Calculations on Mn segregated at the Σ3 (111)[1-10] symmetric tilt grain boundary in fcc Rh (areal solute density 1/0.75 nm⁻²) with r2SCAN (remark: this method missed its lab check) yield an energy change on moving the solute from a substitutional site in bulk Rh to the most stable segregation site of -0.07 eV.
With RPBE, we obtain for P at the coincidence interface of Rh(111) with N-terminated WC-type TaN(0001) (one solute atom per 1.00 nm², matched at 16:13 surface cells, rotated by 13.9°, TaN strained by 1.5% and 1.5%) (remark: not checked against measurements; an idealized interface, with no sites tried inside the TaN) an energy change on moving the solute from a substitutional site in bulk Rh to the most stable segregation site of -1.09 eV.
Calculations on Co at the Rh(111)/TiN(111) coincidence interface with Ti-terminated TiN (substitutional at the most loosely packed Rh site, 1.00 nm² per solute, 16:13 supercell matching, rotation 13.9°, in-plane strain in TiN of -0.4% and -0.4%) with r2SCAN (remark: not checked against measurements; an idealized interface, with no sites tried inside the TiN) yield a solute binding energy relative to a substitutional site in bulk Rh, negative if bound of 0.28 eV.
With r2SCAN, we obtain for Al segregant at the coincidence interface between Rh(111) and β-Si₃N₄(0001) (substitutional on Rh (3.3 Å from the interface plane, one solute per 1.56 nm²), 25:3 commensurate cells, misorientation 30°, Si₃N₄ strains 2% and 2%) (remark: not checked against measurements; an idealized interface, with no sites tried inside the Si3N4) a solute binding energy relative to a substitutional site in bulk Rh, negative if bound of -0.26 eV.
Calculations on Ta segregant at the Al-terminated Rh(111)/α-Al₂O₃(0001) coincidence interface (1 solute per 0.75 nm², 3:1 surface unit cell match, twist angle 30°, Al₂O₃ strain -2.2% and -2.2%) with PBEsol (remark: not checked against measurements; an idealized interface, with no sites tried inside the Al2O3; the cell's two interfaces act on each other across the thin layer) yield an energy change on moving the solute from a substitutional site in bulk Rh to the most stable segregation site of -0.35 eV.
Calculations on Cl at the Rh(111)/bcc Ta(110) coincidence interface (substituting on the most open Rh site, one solute atom per 0.75 nm², matched at 6:5 surface cells, rotated by 19.5°, Ta strained by -0.4% and -2.4%) with r2SCAN (remark: not checked against measurements; an idealized interface, with no sites tried inside the Ta) yield a solute binding energy relative to a substitutional site in bulk Rh, negative if bound of -0.49 eV.
Calculations on W at the coincidence heterointerface of Rh(111) on Si-terminated 3C-SiC(111) (substitutional at the most loosely packed Rh site, 0.75 nm² per solute, 4:3 supercell matching, rotation 30°, in-plane strain in SiC of 0.7% and 0.7%) with r2SCAN (remark: not checked against measurements; an idealized interface, with no sites tried inside the SiC) yield a solute binding energy relative to a substitutional site in bulk Rh, negative if bound of 1.26 eV.
Calculations on interfacial P in the Rh(111)/SiO₂(0001) coincidence interface (crystalline SiO₂, α-quartz structure, O-terminated) (1 solute per 0.81 nm², 13:4 surface unit cell match, twist angle 13.9°, SiO₂ strain -1.5% and -1.5%) with RPBE (remark: not checked against measurements; an idealized interface, with no sites tried inside the SiO2; a lower, rearranged form isn't counted) yield an energy change on moving the solute from a substitutional site in bulk Rh to the most stable segregation site of -1.38 eV.